At the r2SCAN level, amorphous SiO2/HfO2 with a mixed-oxide dipole layer (75% Ge, 25% Y) (remark: a learned potential made the glass) shows a Vth shift of -0.084 V, a thickness added by the inserted layer of 2.66 Å and an E_form per cation w.r.t. crystalline oxide of 0.184 eV.
At the r2SCAN level, amorphous SiO2/HfO2 with a mixed-oxide dipole layer (75% Ba, 25% Pa) (remark: a learned potential made the glass) shows a Vth shift of -0.950 V, a thickness added by the inserted layer of 3.20 Å and an E_form per cation w.r.t. crystalline oxide of -1.20 eV.
According to r2SCAN, amorphous SiO2/HfO2 with a mixed-oxide dipole layer (50% Ho, 50% In) (remark: a learned potential made the glass) has a Vth shift of -0.229 V, a thickness added by the inserted layer of 2.45 Å and an E_form per cation w.r.t. crystalline oxide of 0.203 eV.
According to r2SCAN, amorphous SiO2/HfO2 with a mixed-oxide dipole layer (75% Li, 25% Mg) (remark: a learned potential made the glass) has a Vth shift of -0.869 V, a thickness added by the inserted layer of 1.07 Å and an E_form per cation w.r.t. crystalline oxide of -0.481 eV.
According to r2SCAN, amorphous SiO2/HfO2 with an oxide layer of 75% Mo and 25% Ac (remark: a learned potential made the glass) has a Vth shift of -0.342 V, a thickness added by the inserted layer of 4.20 Å and an E_form per cation w.r.t. crystalline oxide of -0.526 eV.
At the r2SCAN level, amorphous SiO2/HfO2 with an oxide layer of 50% Ac and 50% Ga (remark: a learned potential made the glass) shows a Vth shift of -0.332 V, a thickness added by the inserted layer of 2.71 Å and an E_form per cation w.r.t. crystalline oxide of -0.314 eV.
At the r2SCAN level, amorphous SiO2/HfO2 with a mixed-oxide dipole layer (75% Nb, 25% Lu) (remark: a learned potential made the glass) shows a Vth shift of -0.070 V, a thickness added by the inserted layer of 3.18 Å and an E_form per cation w.r.t. crystalline oxide of 0.034 eV.
According to r2SCAN, an amorphous SiO2/HfO2 gate stack with CaO_x dipole layer (remark: a learned potential made the glass) has a Vth shift of -0.842 V, a thickness added by the inserted layer of 2.06 Å and an E_form per cation w.r.t. crystalline oxide of -0.651 eV.
According to r2SCAN, amorphous SiO2/HfO2 with a mixed-oxide dipole layer (75% Zr, 25% Dy) (remark: a learned potential made the glass) has a Vth shift of -0.199 V, a thickness added by the inserted layer of 2.63 Å and an E_form per cation w.r.t. crystalline oxide of 0.286 eV.
At the r2SCAN level, amorphous SiO2/HfO2 with a mixed-oxide dipole layer (75% Ba, 25% Ta) (remark: a learned potential made the glass) shows a Vth shift of -1.09 V, a thickness added by the inserted layer of 3.19 Å and an E_form per cation w.r.t. crystalline oxide of -1.32 eV.
According to r2SCAN, amorphous SiO2/HfO2 with a mixed-oxide dipole layer (75% Sn, 25% Tl) (remark: a learned potential made the glass) has a Vth shift of -0.327 V, a thickness added by the inserted layer of 2.77 Å and an E_form per cation w.r.t. crystalline oxide of 0.290 eV.
At the r2SCAN level, amorphous SiO2/HfO2 with a mixed-oxide dipole layer (75% Sn, 25% Lu) (remark: a learned potential made the glass) shows a Vth shift of -0.090 V, a thickness added by the inserted layer of 2.69 Å and an E_form per cation w.r.t. crystalline oxide of 0.628 eV.